DFT results

formula	space group	functional	remark	energy of mixing from Si and Ge in the Ia-3 structure [meV/atom]
ordered Si0.625Ge0.375	P1	TPSS	doubtful: it includes the strain energy of another functional's geometry	29.34